α-MoSi₂, orientation-averaged, single crystal, diffuse surface scattering (p = 0) by r2SCAN+SOC + a Boltzmann size-effect model (remark: not checked against measurements; its bulk resistivity comes from a calculation that missed its lab check) → 295 K resistivity of a 5 nm-thick film 70.3 uOhm cm, 295 K resistivity of a 10 nm-thick film 45.3 uOhm cm, 295 K resistivity of a 20 nm-thick film 31.3 uOhm cm, 295 K resistivity of a 50 nm-thick film 22.0 uOhm cm
LuNi4B [P6/mmm], (0001) top surface, current in that plane and perpendicular to [11-20], single crystal with fully diffuse surfaces by r2SCAN + a Boltzmann size-effect model (remark: not checked against measurements; its bulk resistivity comes from a calculation that missed its lab check) → 295 K resistivity of a 5 nm-thick film 40.9 uOhm cm, 295 K resistivity of a 10 nm-thick film 33.9 uOhm cm, 295 K resistivity of a 20 nm-thick film 30.1 uOhm cm
hexagonal Zr₄Al₃ [P6/mmm], (10-10)-oriented single crystal, current direction [0001], completely diffuse boundary scattering at the surfaces by r2SCAN + a Boltzmann size-effect model (remark: not checked against measurements; its bulk resistivity comes from a calculation that missed its lab check) → 295 K resistivity of a 5 nm-thick film 18.0 uOhm cm, 295 K resistivity of a 10 nm-thick film 16.5 uOhm cm, 295 K resistivity of a 20 nm-thick film 15.6 uOhm cm
L21 Rh₂CuSn, (111) surface orientation, in-plane transport direction orthogonal to [10-1], no grain boundaries, purely diffuse surface scattering by r2SCAN + a Boltzmann size-effect model (remark: not checked against measurements; its bulk resistivity comes from a calculation that missed its lab check) → 295 K resistivity of a 5 nm-thick film 17.9 uOhm cm, 295 K resistivity of a 10 nm-thick film 11.6 uOhm cm, 295 K resistivity of a 20 nm-thick film 8.10 uOhm cm